Compound & Symmetry & Case & Method & Seebeck coefficient at 300 K and an electron concentration of 10¹⁸ cm⁻³ with a scattering rate proportional to the density of states [μV K⁻¹] & Seebeck coefficient at 300 K and a hole concentration of 10¹⁸ cm⁻³ with a scattering rate proportional to the density of states [μV K⁻¹] \\
\hline
BiHgO$_{2}$Br & C2/c, No. 15 & temperature: 300, doping: 18 & scattering in proportion to the density of states in r²SCAN with spin-orbit coupling & -347 & 579 \\